ZrAl3-type MgPd₃ by r²SCAN -> mean on-site interatomic force constant (IFC) for Mg 83 N/m, mean on-site interatomic force constant (IFC) for Pd 120 N/m
BaS₂ (C2/c, #15) by r²SCAN+rVV10 -> mean on-site interatomic force constant (IFC) for Ba 77 N/m, mean on-site interatomic force constant (IFC) for S 110 N/m
Rb₆MgS₄ (P6₃mc, #186) by r²SCAN+rVV10 -> mean on-site interatomic force constant (IFC) for Rb 34 N/m, mean on-site interatomic force constant (IFC) for Mg 101 N/m, mean on-site interatomic force constant (IFC) for S 65 N/m
popovite (Cu₅O₂(AsO₄)₂) by r²SCAN -> mean on-site interatomic force constant (IFC) for Cu 197 N/m, mean on-site interatomic force constant (IFC) for As 721 N/m, mean on-site interatomic force constant (IFC) for O 245 N/m
Cs2LiLuCl6 (Fm-3m) by r²SCAN+rVV10 -> mean on-site interatomic force constant (IFC) for Cs 29 N/m, mean on-site interatomic force constant (IFC) for Li 19 N/m, mean on-site interatomic force constant (IFC) for Lu 177 N/m, mean on-site interatomic force constant (IFC) for Cl 58 N/m
NaMg(SO4)F·2H2O (P21/m) by r²SCAN -> mean on-site interatomic force constant (IFC) for Na 45 N/m, mean on-site interatomic force constant (IFC) for Mg 195 N/m, mean on-site interatomic force constant (IFC) for H 270 N/m, mean on-site interatomic force constant (IFC) for S 1247 N/m, mean on-site interatomic force constant (IFC) for O 435 N/m, mean on-site interatomic force constant (IFC) for F 119 N/m
BaSr₂Bi₂ (P3̄m1, #164) by r²SCAN+rVV10 -> mean on-site interatomic force constant (IFC) for Ba 41 N/m, mean on-site interatomic force constant (IFC) for Sr 58 N/m, mean on-site interatomic force constant (IFC) for Bi 60 N/m
Cs4TeSe (P4/mmm) by r²SCAN+rVV10 -> mean on-site interatomic force constant (IFC) for Cs 24 N/m, mean on-site interatomic force constant (IFC) for Te 39 N/m, mean on-site interatomic force constant (IFC) for Se 34 N/m
Ca₂Co₃O₈ (P1̄, #2) by r²SCAN+U -> mean on-site interatomic force constant (IFC) for Ca 146 N/m, mean on-site interatomic force constant (IFC) for Co 522 N/m, mean on-site interatomic force constant (IFC) for O 237 N/m
PuBr3-type DyCl₃ by r²SCAN+rVV10 -> mean on-site interatomic force constant (IFC) for Dy 150 N/m, mean on-site interatomic force constant (IFC) for Cl 85 N/m
NH₄CN₇ (P2₁, #4) by r²SCAN+rVV10 -> mean on-site interatomic force constant (IFC) for C 823 N/m, mean on-site interatomic force constant (IFC) for H 248 N/m, mean on-site interatomic force constant (IFC) for N 701 N/m
CrVO5 (Pnma) by r²SCAN+U -> mean on-site interatomic force constant (IFC) for Cr 949 N/m, mean on-site interatomic force constant (IFC) for V 408 N/m, mean on-site interatomic force constant (IFC) for O 262 N/m
ordered Mg₀.₅Hg₀.₅S (P4̄m2, #115) by r²SCAN -> mean on-site interatomic force constant (IFC) for Mg 107 N/m, mean on-site interatomic force constant (IFC) for Hg 70 N/m, mean on-site interatomic force constant (IFC) for S 119 N/m
demicheleite-(I) (BiSI) by r²SCAN+rVV10 -> mean on-site interatomic force constant (IFC) for Bi 101 N/m, mean on-site interatomic force constant (IFC) for S 109 N/m, mean on-site interatomic force constant (IFC) for I 45 N/m
Zn₂Sn₂SbP₃ (C2, #5) by r²SCAN+rVV10 -> mean on-site interatomic force constant (IFC) for Zn 105 N/m, mean on-site interatomic force constant (IFC) for Sn 175 N/m, mean on-site interatomic force constant (IFC) for Sb 159 N/m, mean on-site interatomic force constant (IFC) for P 163 N/m
Ca₂BiInO₆ (R3̄, #148) by r²SCAN -> mean on-site interatomic force constant (IFC) for Ca 117 N/m, mean on-site interatomic force constant (IFC) for Bi 489 N/m, mean on-site interatomic force constant (IFC) for In 258 N/m, mean on-site interatomic force constant (IFC) for O 164 N/m
BaZn(CO3)F2 (P63/m) by r²SCAN -> mean on-site interatomic force constant (IFC) for Ba 81 N/m, mean on-site interatomic force constant (IFC) for Zn 182 N/m, mean on-site interatomic force constant (IFC) for C 921 N/m, mean on-site interatomic force constant (IFC) for O 412 N/m, mean on-site interatomic force constant (IFC) for F 72 N/m
BaAl₄O₇ (Pmn2₁, #31) by r²SCAN -> mean on-site interatomic force constant (IFC) for Ba 60 N/m, mean on-site interatomic force constant (IFC) for Al 474 N/m, mean on-site interatomic force constant (IFC) for O 293 N/m
KNiCl₃ (P6₃cm, #185) by r²SCAN+U -> mean on-site interatomic force constant (IFC) for K 16 N/m, mean on-site interatomic force constant (IFC) for Ni 119 N/m, mean on-site interatomic force constant (IFC) for Cl 67 N/m
Ba₂AuP (Fm3̄m, #225) by r²SCAN+rVV10 -> mean on-site interatomic force constant (IFC) for Ba 53 N/m, mean on-site interatomic force constant (IFC) for Au 32 N/m, mean on-site interatomic force constant (IFC) for P 51 N/m
stibivanite-2O (VSb₂O₅) by r²SCAN+U -> mean on-site interatomic force constant (IFC) for V 571 N/m, mean on-site interatomic force constant (IFC) for Sb 295 N/m, mean on-site interatomic force constant (IFC) for O 224 N/m
Tb₃CuSiS₇ (P6₃, #173) by r²SCAN -> mean on-site interatomic force constant (IFC) for Tb 117 N/m, mean on-site interatomic force constant (IFC) for Cu 112 N/m, mean on-site interatomic force constant (IFC) for Si 313 N/m, mean on-site interatomic force constant (IFC) for S 144 N/m
Ca₃LaRhO₆ (R3̄c, #167) by r²SCAN -> mean on-site interatomic force constant (IFC) for Ca 101 N/m, mean on-site interatomic force constant (IFC) for La 252 N/m, mean on-site interatomic force constant (IFC) for Rh 503 N/m, mean on-site interatomic force constant (IFC) for O 146 N/m
L21 YAu₂In by r²SCAN -> mean on-site interatomic force constant (IFC) for Y 109 N/m, mean on-site interatomic force constant (IFC) for Au 48 N/m, mean on-site interatomic force constant (IFC) for In 68 N/m
Sr₂ZnRhO₆ (P2₁/c, #14) by r²SCAN -> mean on-site interatomic force constant (IFC) for Sr 98 N/m, mean on-site interatomic force constant (IFC) for Zn 129 N/m, mean on-site interatomic force constant (IFC) for Rh 557 N/m, mean on-site interatomic force constant (IFC) for O 156 N/m
BaSrLaBiO6 (Pc) by r²SCAN -> mean on-site interatomic force constant (IFC) for Ba 103 N/m, mean on-site interatomic force constant (IFC) for Sr 149 N/m, mean on-site interatomic force constant (IFC) for La 162 N/m, mean on-site interatomic force constant (IFC) for Bi 458 N/m, mean on-site interatomic force constant (IFC) for O 134 N/m
Sr2Mg17 (P63/mmc) by r²SCAN -> mean on-site interatomic force constant (IFC) for Sr 42 N/m, mean on-site interatomic force constant (IFC) for Mg 50 N/m
AuBr (P4₂/ncm, #138) by r²SCAN+rVV10 -> mean on-site interatomic force constant (IFC) for Au 109 N/m, mean on-site interatomic force constant (IFC) for Br 92 N/m
Cs₅GeAs₃ (Pnma, #62) by r²SCAN+rVV10 -> mean on-site interatomic force constant (IFC) for Cs 29 N/m, mean on-site interatomic force constant (IFC) for Ge 165 N/m, mean on-site interatomic force constant (IFC) for As 77 N/m
GaS (R3̄m, #166) by r²SCAN+rVV10 -> mean on-site interatomic force constant (IFC) for Ga 170 N/m, mean on-site interatomic force constant (IFC) for S 151 N/m
HgZn₂Se₃ (Cc, #9) by r²SCAN+rVV10 -> mean on-site interatomic force constant (IFC) for Hg 74 N/m, mean on-site interatomic force constant (IFC) for Zn 98 N/m, mean on-site interatomic force constant (IFC) for Se 133 N/m
Cu₃(OH)₂F₄ (P2₁/c, #14) by r²SCAN -> mean on-site interatomic force constant (IFC) for Cu 233 N/m, mean on-site interatomic force constant (IFC) for O 417 N/m, mean on-site interatomic force constant (IFC) for H 244 N/m, mean on-site interatomic force constant (IFC) for F 103 N/m